PdInF6 (space group P-1), uniaxial strain ε = +2.4% along [100] / SevenNet-0 (machine-learned potential) / elastic strain energy: 0.397 meV/atom / σ_uniaxial (tensile > 0): 0.380 GPa
Mn8Ge (space group I4/mmm), (001)-plane biaxial strain: +1.6% / PET-OMat-S (machine-learned potential) / elastic strain energy: 2.416 meV/atom / average in-plane normal stress (+ tensile, − compressive): 1.846 GPa
Ti3Nb (space group Pmmn), +1.5% shear strain between [100] and [010] / PET-OMat-S (machine-learned potential) / elastic strain energy: 0.284 meV/atom / shear stress component: 0.330 GPa
Sc5AgS8 (space group F-43m), (111)-plane biaxial strain: +0.5% / r²SCAN / elastic strain energy: 0.354 meV/atom / average in-plane normal stress (+ tensile, − compressive): 0.593 GPa
zirconium trisulphide (ZrS3) (space group Cmcm), uniaxial strain ε = +0.5% along [001] / rev-vdW-DF2 / elastic strain energy: 0.195 meV/atom / σ_uniaxial (tensile > 0): 0.685 GPa
alpha-arsenic(III) telluride, -2.4% (100) biaxial strain, out-of-plane dimension fixed / rev-vdW-DF2 / elastic strain energy: 10.96 meV/atom / average in-plane normal stress (+ tensile, − compressive): -2.670 GPa
Fe7Co2 (space group P-3m1), (0001)-plane biaxial strain: +1.5% / PET-OMat-S (machine-learned potential) / elastic strain energy: 5.804 meV/atom / average in-plane normal stress (+ tensile, − compressive): 5.366 GPa
RuIn3 (space group P4_2/mnm), (110)-plane biaxial strain: +1.5% / PET-MAD-S 1.6+D3(BJ) (machine-learned potential) / elastic strain energy: 5.699 meV/atom / average in-plane normal stress (+ tensile, − compressive): 2.735 GPa
La4CuO7 (space group C2/m), uniaxial strain ε = -1.6% along [100] / MACE-MPA-0 (machine-learned potential) / elastic strain energy: 1.527 meV/atom / σ_uniaxial (tensile > 0): -1.970 GPa
ordered Mg0.5Zn0.5S0.5Se0.5 (space group R3m), (10-10)-plane biaxial strain: +2% / AM05 / elastic strain energy: 5.093 meV/atom / average in-plane normal stress (+ tensile, − compressive): 1.780 GPa
Cs2BaPb2Te4 (space group C2/m), +1.2% shear deformation between [001] and [010] / PET-OMat-S (machine-learned potential) / elastic strain energy: 0.100 meV/atom / shear stress component: 0.059 GPa
Sc2FeCo3 (space group R-3m), +1.6% biaxial strain in the (0001) plane, other dimensions held / MACE-MPA-0 (machine-learned potential) / elastic strain energy: 6.168 meV/atom / average in-plane normal stress (+ tensile, − compressive): 4.235 GPa
MgY2Ni4Si3 (space group P-4m2), (110)-plane biaxial strain: +1% / SevenNet-l3i5 (machine-learned potential) / elastic strain energy: 1.653 meV/atom / average in-plane normal stress (+ tensile, − compressive): 1.711 GPa
zinc telluride (ZnTe) (space group P6_422), (11-20)-plane biaxial strain: -2.4% / PET-MAD-S 1.6 (machine-learned potential) / elastic strain energy: 10.17 meV/atom / average in-plane normal stress (+ tensile, − compressive): -2.634 GPa
Ca3Ga3Si2SbO14 (space group P321), (0001)-plane biaxial strain: +3% / SevenNet-l3i5 (machine-learned potential) / elastic strain energy: 11.02 meV/atom / average in-plane normal stress (+ tensile, − compressive): 4.438 GPa
LiYBr4 (space group P2/m), ε = +2% along [010], all other strain components zero / r2SCAN+D3(BJ) / elastic strain energy: 1.677 meV/atom / σ_uniaxial (tensile > 0): 0.909 GPa
Ti2NbVSi4 (space group Pmmm), (010)-plane biaxial strain: -3% / PET-OMat-S (machine-learned potential) / elastic strain energy: 27.33 meV/atom / average in-plane normal stress (+ tensile, − compressive): -10.79 GPa
CuIn5 (space group P4/mmm), -4.5% biaxial strain in the (100) plane / GGA-PBEsol (remark: doubtful) / elastic strain energy: 18.39 meV/atom
Ga6AlBN4As4 (space group P1), +3% (001) biaxial strain, out-of-plane dimension fixed / r²SCAN / elastic strain energy: 21.76 meV/atom / average in-plane normal stress (+ tensile, − compressive): 6.958 GPa
HgCd3Se2Te2 (space group R3m), -2% biaxial strain in the (10-10) plane / r²SCAN / elastic strain energy: 5.546 meV/atom / average in-plane normal stress (+ tensile, − compressive): -1.296 GPa
LaY2O4 (space group Cmcm), +1.5% (001) biaxial strain, out-of-plane dimension fixed / r²SCAN / elastic strain energy: 7.266 meV/atom / average in-plane normal stress (+ tensile, − compressive): 5.067 GPa
TiMoGe (space group Pnma), -1% uniaxial strain along [010] / PET-OMat-S (machine-learned potential) / elastic strain energy: 0.711 meV/atom / σ_uniaxial (tensile > 0): -1.408 GPa
titanium sesquisulfide (Ti2S3) (space group R-3), ε = +3% along [11-20], all other strain components zero / PET-OMAD-S (machine-learned potential) / elastic strain energy: 6.640 meV/atom / σ_uniaxial (tensile > 0): 4.157 GPa
Ti2PtNiSi2 (space group R3m), uniaxial strain ε = +1.2% along [11-20] / SCAN+rVV10 / elastic strain energy: 1.724 meV/atom / σ_uniaxial (tensile > 0): 2.889 GPa
AuIn2 (space group Pnma), (001)-plane biaxial strain: -3% / r²SCAN (remark: doubtful) / elastic strain energy: 10.37 meV/atom
HgAsSb (space group P3m1), (0001)-plane biaxial strain: -1% / mBEEF (remark: doubtful) / elastic strain energy: 1.416 meV/atom
GaIn5As3Sb3 (space group Pmm2), +3.6% uniaxial strain along [100] / r²SCAN / elastic strain energy: 7.932 meV/atom / σ_uniaxial (tensile > 0): 2.250 GPa
ordered Ta0.625Nb0.375 (space group P4/mmm), (001)-plane biaxial strain: +0.75% / SOGGA (remark: doubtful) / elastic strain energy: 1.272 meV/atom
ullmannite-type IrBiS, ε = -3.6% along [001], all other strain components zero / GGA-PBEsol / elastic strain energy: 23.21 meV/atom / σ_uniaxial (tensile > 0): -11.10 GPa
Au2InBi2 (space group P2_1/m), +1.6% (100) biaxial strain, out-of-plane dimension fixed / SevenNet-0 (machine-learned potential) (remark: doubtful: it relaxed to a cell whose proportions differ from the given one's by over 8%) / elastic strain energy: 4.010 meV/atom / average in-plane normal stress (+ tensile, − compressive): 1.382 GPa
Ti3GaC (space group Pm-3m), (001)-plane biaxial strain: -1.5% / PET-OMat-S (machine-learned potential) / elastic strain energy: 7.033 meV/atom / average in-plane normal stress (+ tensile, − compressive): -5.330 GPa
Ti3VRu2Si4 (space group Amm2), uniaxial strain ε = -1.5% along [010] / MACE-MPA-0 (machine-learned potential) (remark: doubtful: it relaxed to a cell whose proportions differ from the given one's by over 8%) / elastic strain energy: 2.471 meV/atom / σ_uniaxial (tensile > 0): -3.720 GPa